low-density amorphous InGaZnO4 (5.53 g/cm³), O atom (bonded to 1 In and 2 Ga at 1.84 to 2.11 Å), quenched structure 8, no defects by r2SCAN meta-GGA (remark: such values missed their lab check; a learned potential made the glass) -> ¹⁷O quadrupolar coupling constant C_Q 5.33 MHz, quadrupole asymmetry parameter η 0.19